Calculations on a pair made of a vacancy on the Ga sublattice and a vacancy on the O sublattice in IGZO (InGaZnO4) (P2/m, no. 10) (Ga and Zn ordered in rows, charge 0, spin 1/2, on the O site with 2 Ga and 2 Zn at a mean 1.99 Å, about C1 symmetry, nucleus: Ga with 5 O at 1.87 to 2.17 Å, 1.88 Å from the atom with the most spin) with r2SCAN on HSE06 geometries (remark: the isotropic part lacks core polarization; in a test radical the isotropic part was over 25% off the all-electron value) yield a ⁶⁹Ga isotropic hyperfine coupling of -91.1 MHz and an anisotropic part (A∥ − a_iso)/2 of the ⁶⁹Ga hyperfine interaction of -0.92 MHz.
With HSE06-D3(BJ)//r2SCAN+rVV10, we obtain for the reaction butanal → butanal* (bound by its C and its O) on non-crystalline HfO2 with 6.7 surface OH groups per square nanometer (1.19 nm² cell) (remark: r2SCAN+rVV10 missed its lab check on barriers; one patch of a glass that a learned potential made) an ETS − EIS, with the adsorbed state as initial state (IS) of 0.43 eV and a TS energy relative to separated reactants of -0.80 eV.
With transition-state theory on CCSD(T)//PBE0-D3(BJ), we obtain for the gas-phase reaction Ni(dmap)2 + HF → NiF(dmap) + Hdmap (dmap: 1-dimethylamino-2-propoxo) (remark: not checked against measurements; the saddle lies below the separated products; a ground state's spin is unsure; the reactants first form a complex; the products need a change of spin; the barrier from the reactants' complex may be much higher) a log10 of the reaction frequency per molecule (s⁻¹) in 100 Pa of co-reactant at 200 °C of 1.4, a log10 of the reaction frequency per molecule (s⁻¹) in 100 Pa of co-reactant at 300 °C of 2.2 and a log10 of the reaction frequency per molecule (s⁻¹) in 100 Pa of co-reactant at 400 °C of 2.3.
With r2SCAN-D4//ωB97X-D3(BJ), we obtain for dissociative electron capture by gaseous SiHFBr to give SiHBr + F⁻ (remark: not checked against measurements) a reaction threshold energy from thermochemistry at 0 K of 2.06 eV.
With r2SCAN-D4//ωB97X-D3(BJ), we obtain for gaseous SiF4(NHMe2) (name: (dimethylamine)tetrafluorosilicon) (remark: not checked against measurements; the ion is at best metastable) a VDE (fragmented anion, loosely held together) of 2.69 eV.
Calculations on gaseous Sb(SH)3 (name: tris(sulfanyl)antimony) with ωB97M-V without VV10//ωB97X-D3(BJ) yield a net dipole moment of 1.59 D.
With HSE06, we obtain for interstitial B in diamond cubic Si (Fd-3m) (net spin 0 μB at charge +1 and 1 μB at charge 0) (remark: one charge is never the lowest (negative U); the carrier changes its orbital on the way; from an extrapolated curve; such barriers missed their lab check, and real ones can be far lower) a classical electron capture barrier at charge +1 from the configuration coordinate diagram of 0.15 eV, a Marcus activation energy for electron capture by the defect in charge state +1 of 0.10 eV and an activation barrier for capture of a hole at charge 0, Marcus model of 0.03 eV.
With CCSD(T)//ωB97X-D3(BJ), we obtain for the gas-phase dissociation VBr3 → VBr2 + Br (remark: not checked against measurements; some of this molecule's thresholds have a large triples correction) a ΔE_diss(0 K) of 2.85 eV.
Calculations on a single S impurity on a subsurface Co site 4.0 Å deep in ferromagnetic Co(0001) with BEEF-vdW on rescaled rev-vdW-DF2 geometries (remark: the same calculation in rev-vdW-DF2 missed its lab check on pure metals) yield a S-for-Co replacement energy (reservoirs: gaseous H2S minus H2, ferromagnetic bulk Co) of 0.81 eV.
Calculations on gaseous Sn(hfac)2 (hfac: hexafluoroacetylacetonato) with ωB97M-V//PBE0-D3(BJ) yield a spin multiplicity of the ground state of 1.
Calculations on the Ca-Au compound Ca5Au4 (P2_1/c, no. 14) (r2SCAN structure, axes c < a < b) with HSE06 + Boltzmann transport with a constant mean free path (remark: not checked against measurements) yield a transverse ordinary magnetoresistance Δρ/ρ0 (three-axis mean, B × mean free path = 100 T·nm) of 5.1 %, a transverse ordinary magnetoresistance Δρ/ρ0 (three-axis mean, B × mean free path = 1000 T·nm) of 96 %, a longitudinal orbital MR (three-axis average, field × mean free path = 100 T nm) of 3.1 % and a longitudinal orbital MR (three-axis average, field × mean free path = 1000 T nm) of 40 %.
Calculations on the reaction Hf(NEtMe)4 → Hf(NEtMe)3* + NEtMe* (Hf(NEtMe)4 = tetrakis(ethylmethylamido)hafnium) at a full inhibitor layer of aniline (bound by aniline → C6H6N* + ½ H2; 1.9 per nm²) on bare Ru(0001) (1.57 nm² cell, gas at 10 Pa) with transition-state theory on r2SCAN+rVV10 (remark: not checked against measurements; the product can fall back, so it assumes a further step that takes 1 s; with estimated vibrations) yield a log10 of the site-normalised net rate (s⁻¹) at 150 °C, parallel reactions not considered of -10.8, a log10 of the site-normalised net rate (s⁻¹) at 250 °C, parallel reactions not considered of -10.1 and a log10 of the site-normalised net rate (s⁻¹) at 350 °C, parallel reactions not considered of -10.1.
Calculations on the reaction Ru(EtCp)* → Ru(cyclo[C(CHCH3)CHCHCHCH])* + H* on Al-terminated RuAl(100) with rev-vdW-DF2 yield a C-H separation at the saddle point for the dissociating bond of 1.89 Å, a magnitude of the imaginary vibrational wavenumber at the saddle point, slab kept rigid of 431 cm⁻¹, a net QTAIM charge on the adsorbate in the transition state of -2.29 e and a zero-point vibrational energy correction to the forward reaction barrier of -0.19 eV.
With DLPNO-CCSD(T)/CBS//B3LYP-D4 plus ωB97M-V/SMD solvation with no outer waters, we obtain for the aqueous-phase conversion of [Ga(H2O)6]³⁺ to [Ga(C3H6NO3)(H2O)4]²⁺ by uptake of C3H6NO3⁻ and loss of 2 H2O (ligand, in any protonation state: L-serinate) (remark: the same calculation in ωB97M-V/SMD missed its lab check; the method's mean absolute error on like measurements is 9.5 log units) a log10 K_assoc at T = 25 °C of 24.3.
Calculations on the gas-phase dissociative ionization e⁻ + tBuI → CH3CICH3 + CH3⁺ + 2 e⁻ (parent molecule: tert-butyl iodide) with ωB97M-V//ωB97X-D3(BJ) yield a reaction threshold energy from thermochemistry at 0 K of 13.45 eV.
With binary-encounter-Bethe (BEB) theory on Hartree-Fock orbitals with an ωB97M-V threshold, we obtain for gaseous MoO(OMe)2 (name: dimethoxooxomolybdenum) (remark: not checked against measurements; Hartree-Fock's electronic state may differ from DFT's; a ground state's spin is unsure) an electron-impact total ionization cross section (TICS) at 8 eV of 0.110 Å², an electron-impact total ionization cross section (TICS) at 10 eV of 0.525 Å², an electron-impact total ionization cross section (TICS) at 12 eV of 0.896 Å², an electron-impact total ionization cross section (TICS) at 15 eV of 1.96 Å², an electron-impact total ionization cross section (TICS) at 20 eV of 4.54 Å² and an electron-impact total ionization cross section (TICS) at 30 eV of 8.89 Å².
With LAK on r2SCAN geometries, we obtain for a Ga atom (bonded to 4 O; 3.63 Å from the defect) at interstitial H (charge -1; as H on metal; nearest metals Zn at 1.6 Å, Zn at 1.9 Å, Ga at 2.2 Å, Ga at 3.0 Å and Ga at 3.1 Å) in Ga-Zn-O in the amorphous phase (Ga:Zn at. ratio 1:1) (remark: such values missed their lab check; a learned potential made the glass; usually not the lowest form at this charge) a ⁷¹Ga quadrupole coupling C_Q (eQV_zz/h) of -8.5 MHz.
Calculations on MoCp2Cl2 adsorbed on Mo(110) with r2SCAN+rVV10//rev-vdW-DF2 (remark: the same calculation in rev-vdW-DF2 missed its lab check on binding energies; some starts fell apart, so it may be short-lived) yield a Gibbs free energy change on adsorption (harmonic) at 200 °C and 10 Pa of -2.42 eV, a Gibbs free energy change on adsorption (harmonic) at 300 °C and 10 Pa of -2.13 eV and a Gibbs free energy change on adsorption (harmonic) at 400 °C and 10 Pa of -1.85 eV.
Calculations on H2SO4-mediated Si–N bond cleavage in the Si(NH2)3-N(SiH3)2 cluster model of SiN_x in water (3 further explicit waters, etchant at 1 mol/L, its parts already together, associative path) with ωB97M-V/SMD//B3LYP-D4 (remark: this method missed its lab check) yield a ΔG(separated reactants → reactant complex) at 25 °C of -27.6 kJ mol⁻¹, a ΔG_TS1 relative to the sum of the isolated reactants (Si–O bond making, T = 25 °C) of -16.2 kJ mol⁻¹, a G(first intermediate, adduct) − G(separated reactants) at 25 °C of -40.5 kJ mol⁻¹, a ΔG(IM2) relative to isolated reactants (adduct, T = 25 °C) of -91.6 kJ mol⁻¹, a ΔG(TS3, H transfer) vs. separated reactants at 25 °C of -85.7 kJ mol⁻¹ and a G(INT3, adduct) − G(separated reactants) at 25 °C of -87.2 kJ mol⁻¹.
With r2SCAN, we obtain for an O atom (bonded to 3 In and 1 Ga; 3.37 Å from the defect) at interstitial H (charge +1; as a hydroxyl; nearest metals Ga at 2.4 Å, Ga at 2.5 Å, In at 2.5 Å, In at 2.6 Å and Ga at 3.1 Å) in In-Ga-O in the amorphous phase (In:Ga at. ratio 1:1) (remark: not checked against measurements; a learned potential made the glass; without the cell's charged background, about 0.2 eV higher per unit of positive charge; with the core hole its sign may differ) an O 1s binding energy shift in the initial-state approximation, relative to the O mean in the pristine film of 0.04 eV and a ΔEB(O 1s, initial state) with respect to the same site in the defect-free cell of 0.07 eV.
Calculations on the reaction SiClN(CH3)2* → SiN(CH3)2* + Cl* on Si-terminated C54-TiSi2(111) with optB88-vdW//rev-vdW-DF2 (remark: the same calculation in rev-vdW-DF2 missed its lab check) yield an energy barrier for the surface reaction from the adsorbed initial state of 0.57 eV.
Calculations on the reaction TaBr2* → TaBr* + Br* on Al-terminated Al3Ta(110) with RPBE//rev-vdW-DF2 yield an energy barrier for the surface reaction from the adsorbed initial state of 0.60 eV.
With HSE06 ΔSCF on r2SCAN geometries, we obtain for a Ga atom (with a share of the trapped electrons; neighbours O at 1.85, 1.86 and 1.90 Å; nearest metal Ga at 2.34 Å; 5.69 Å from the defect) at interstitial H (charge -1; as a hydroxyl; nearest metals Ga at 2.5 Å, In at 2.7 Å, In at 3.0 Å, In at 3.0 Å and In at 3.3 Å) in amorphous In-Ga-Zn oxide (In:Ga:Zn = 3:1:1) (remark: not checked against measurements; a learned potential made the glass; it may ionize in a larger cell; metals trap two of the electrons, and in HSE06 such forms are almost never as stable as charge +1; includes a lasting rearrangement of the glass; without the cell's charged background, about 0.2 eV higher per unit of positive charge) a Ga 2p XPS binding energy shift vs. the mean over Ga atoms in the defect-free film of -0.80 eV.
Calculations on molybdenum disilicide (MoSi2) (I4/mmm, no. 139) (C11b structure, under a constant hydrostatic pressure of 8 GPa, in shear on (110) along [1-11], other stresses relaxed, stress and strain counted from the hydrostatic state) with r2SCAN yield a strain along the plane normal under 21% shear of 2.8 %, a strain along the plane normal under 24.5% shear of 3.5 %, a strain along the plane normal under 28% shear of 4.4 % and a strain along the plane normal under 31.5% shear of 4.9 %.
With rev-vdW-DF2//r2SCAN+rVV10, we obtain for a neutral Te atom on Si's site in H-terminated Si(110) (1.25 nm² cell) (remark: r2SCAN+rVV10 missed its lab check; includes a rearrangement of the surface) a segregation energy from the 6th to the 2nd atomic layer, negative if favorable of -0.22 eV.
With r2SCAN, we obtain for a substitutional Na dopant in diamond (carbon) (in its lowest form at each charge) (remark: the spin is unsure) a charge-state transition level (+1/0) referenced to the VBM of 1.02 eV, a d(ET − EV)/dp, +1/0 level of -1 meV/GPa and a pressure dependence of the (+1/0) level depth below EC, d(EC − ET)/dP of 6 meV/GPa.
With r2SCAN on r2SCAN+rVV10 geometries, we obtain for one Ar atom in amorphous Si40O70 cell representing SiOₓ at x = 1.75 (remark: not checked against measurements; the glass is a bond-switching model) a median lowest-site insertion energy E_ins (5 cells, free-gas reference, negative = bound) of -0.09 eV.
With r2SCAN+rVV10, we obtain for polar orthorhombic (Pca21) Hf0.5Zr0.5O2 (stress-free, one quasi-random Hf16Zr16O64 cell) an average transverse effective charge Z*T of Hf of 5.25 e, an average transverse effective charge Z*T of Zr of 5.33 e and an average transverse effective charge Z*T of O of -2.65 e.
With ωB97M-V//ωB97X-D3(BJ), we obtain for the gas-phase dissociation InCl2(StBu)⁺ → InCl2⁺ + StBu (remark: not checked against measurements) an energy of dissociation at 0 K of 2.10 eV.
With r2SCAN-D4//ωB97X-D3(BJ), we obtain for the gas-phase dissociative ionization e⁻ + GeH2(NMe2) → GeH(NMe2) + H⁺ + 2 e⁻ (remark: not checked against measurements) a reaction threshold energy from thermochemistry at 0 K of 15.42 eV.
Calculations on electron-impact cracking of WOCl4(C2H4) gas to WCl4(C2H4)⁺ + O + 2e⁻ with PBE0-D3(BJ)//ωB97X-D3(BJ) (remark: not checked against measurements) yield a reaction threshold energy from thermochemistry at 0 K of 13.55 eV.
Calculations on an anatase cell of 8 TiO2 units with 6 of its titanium atoms replaced by hafnium (one quasi-random cell, stress-free, space group C2/m, the ideal anatase cell's axes a ≤ b) with PBEsol (remark: not checked against measurements) yield a cell length a of 3.929 Å, a unit-cell edge length b of 3.931 Å, a unit-cell edge length c of 10.318 Å, a volume per f.u. of 39.83 Å3 and a maximum lattice angle deviation from 90° of 0.2 deg.